Calculated properties

DFT (PBEsol) gives GeTa [Cmmm, No. 65] a N(E) within ~0.4 eV of EF of 0.671 states/eV per atom and a highest zone-center phonon frequency of the computed cell of 260.0 cm⁻¹.
DFT (PBEsol) gives Zn4Cu4As3P [I4mm] a N(E) within ~0.4 eV of EF of 0.249 states/eV per atom.
DFT-LDA gives AgCuGa2Pt4 [Cmmm, No. 65] a N(E) within ~0.4 eV of EF of 0.258 states/eV per atom.
r2SCAN meta-GGA predicts that NiAl2 [Pnnm] (on the lattice of NiSi2) has a N(E) within ~0.4 eV of EF of 0.459 states/eV per atom and a highest zone-center phonon frequency of the computed cell of 472.4 cm⁻¹.
DFT (PBEsol) predicts that AlW2 [I4/mcm, No. 140] has a N(E) within ~0.4 eV of EF of 0.676 states/eV per atom and a highest zone-center phonon frequency of the computed cell of 553.1 cm⁻¹.
HISS+SOC predicts that C6Mo3Si2Ti [P3m1, No. 156] (+1.5% uniaxial strain along [0001]) has a N(E) within ~0.4 eV of EF of 0.278 states/eV per atom, an E_strained − E_unstrained of 3.091 meV per atom and a uniaxial normal stress (compression negative) of 5.356 GPa.
optB88-vdW predicts that CHf2Zr [C2/m, No. 12] has a N(E) within ~0.4 eV of EF of 0.850 states/eV per atom.
rVV10 gives HfMo4Se9Te [P3m1, No. 156] a N(E) within ~0.4 eV of EF of 0.662 states/eV per atom, a Voigt–Reuss–Hill shear modulus of 25.25 GPa, a polycrystalline Young's modulus (Hill) of 63.28 GPa, a c11 of 108.4 GPa, a c12 of 12.62 GPa and a c13 of 27.24 GPa.
r²SCAN+SOC gives Zr2Ta2AgAu [P4mm] a N(E) within ~0.4 eV of EF of 0.814 states/eV per atom and an alloy formation enthalpy from the P4/nmm parent compounds ZrTaAg and ZrTaAu of -3.649 meV per atom.
r2SCAN meta-GGA gives NiRh4 [C2/m, No. 12] a N(E) within ~0.4 eV of EF of 1.306 states/eV per atom, a spin polarisation in the vicinity of the Fermi level of -8.95 % and a maximum atom-resolved spin moment of 0.883 Bohr magnetons.
r2SCAN meta-GGA predicts that Cd3CoNi2Pt6 [C2/m, No. 12] has a N(E) within ~0.4 eV of EF of 0.598 states/eV per atom, a spin polarisation in the vicinity of the Fermi level of -48.03 %, a Voigt–Reuss–Hill shear modulus of 67.30 GPa, a polycrystalline Young's modulus (Hill) of 180.2 GPa, a maximum atom-resolved spin moment of 2.306 Bohr magnetons and a Poisson's ratio (Voigt–Reuss–Hill average) of 0.338.
rVV10 predicts that ordered SnS0.25Se1.75 [P3m1, No. 156] (on the lattice of Pt4SSe7) has a N(E) within ~0.4 eV of EF of 0.286 states/eV per atom.
AM05 predicts that ordered CoAl0.75Ga0.25Ge [I4mm, No. 107] has a N(E) within ~0.4 eV of EF of 0.507 states/eV per atom, a spin polarisation in the vicinity of the Fermi level of 5.77 % and a maximum atom-resolved spin moment of 0.360 Bohr magnetons.
r²SCAN+SOC predicts that GaHfZn2 [F222, No. 22] has a N(E) within ~0.4 eV of EF of 0.615 states/eV per atom.
DFT (PBEsol) predicts that Hg2Mg2NiRh [C2, No. 5] has a N(E) within ~0.4 eV of EF of 0.437 states/eV per atom, a highest zone-center phonon frequency of the computed cell of 321.2 cm⁻¹ and an alloy formation enthalpy from the I422 parent compounds Mg4RhNi and Hg4RhNi of -72.00 meV per atom.
DFT (PBEsol) gives FeCo5 [P-62m] a N(E) within ~0.4 eV of EF of 1.295 states/eV per atom, a spin polarisation in the vicinity of the Fermi level of -27.97 %, a highest zone-center phonon frequency of the computed cell of 273.4 cm⁻¹, a maximum atom-resolved spin moment of 2.391 Bohr magnetons and a mixing enthalpy (reference states: Co and Fe, both in space group P63/mmc) of 37.25 meV per atom.
r2SCAN meta-GGA predicts that GaGeLaY [C2, No. 5] has a N(E) within ~0.4 eV of EF of 0.667 states/eV per atom.
r2SCAN meta-GGA predicts that Ag2Al6FeMn3 [I4mm, No. 107] (remark: doubtful: the cell isn't fully relaxed) has a N(E) within ~0.4 eV of EF of 0.463 states/eV per atom, a spin polarisation in the vicinity of the Fermi level of -21.13 %, a maximum atom-resolved spin moment of 3.115 Bohr magnetons and an alloy formation enthalpy from the P4/mmm parent compounds Fe2AgAl3 and Mn2AgAl3 of 4.996 meV per atom.
DFT-LDA predicts that C2Y3 [C2/m, No. 12] has a N(E) within ~0.4 eV of EF of 0.507 states/eV per atom.
r2SCAN meta-GGA gives Ta5NbC2N4 [Amm2] a N(E) within ~0.4 eV of EF of 0.229 states/eV per atom.
rVV10 predicts that TaWMo2S8 [P3m1] has a N(E) within ~0.4 eV of EF of 0.192 states/eV per atom.
HSE06 hybrid DFT predicts that NbRu3Ta [Cmcm, No. 63] has a N(E) within ~0.4 eV of EF of 0.385 states/eV per atom, a highest zone-center phonon frequency of the computed cell of 292.3 cm⁻¹ and an alloy formation enthalpy from the I4/mmm parent compounds Ta2Ru3 and Nb2Ru3 of -1.261 meV per atom.
DFT-LDA gives GaIn2P3Y6 [C2/m, No. 12] a N(E) within ~0.4 eV of EF of 0.500 states/eV per atom.
DFT-LDA predicts that PdPtNi2Te8 [C2/m] has a N(E) within ~0.4 eV of EF of 0.520 states/eV per atom.
DFT (PBEsol) gives GeMg3O [Imma, No. 74] a N(E) within ~0.4 eV of EF of 0.096 states/eV per atom and a highest zone-center phonon frequency of the computed cell of 459.1 cm⁻¹.
r²SCAN+SOC gives AuRu2Y3 [P4/mmm, No. 123] a N(E) within ~0.4 eV of EF of 0.469 states/eV per atom.
HSE06 hybrid DFT gives VNi [P4/nmm] a N(E) within ~0.4 eV of EF of 0.559 states/eV per atom.
AM05 gives Ag5LiO8Sb2 [P-4, No. 81] a N(E) within ~0.4 eV of EF of 0.356 states/eV per atom.
HSE06 hybrid DFT predicts that CeGeMn [P4/nmm, No. 129] has a N(E) within ~0.4 eV of EF of 0.735 states/eV per atom.
HSE06 hybrid DFT gives In3Mg2Ru [R-3m, No. 166] a N(E) within ~0.4 eV of EF of 0.334 states/eV per atom, a Voigt–Reuss–Hill shear modulus of 35.29 GPa, a polycrystalline Young's modulus (Hill) of 92.09 GPa, a c11 of 103.6 GPa, a c12 of 53.85 GPa and a c13 of 60.03 GPa.
r2SCAN meta-GGA predicts that NbO8Zr3 [P-43m, No. 215] has a N(E) within ~0.4 eV of EF of 0.452 states/eV per atom.
DFT-LDA predicts that Pd3Si [C2/m, No. 12] has a N(E) within ~0.4 eV of EF of 0.280 states/eV per atom.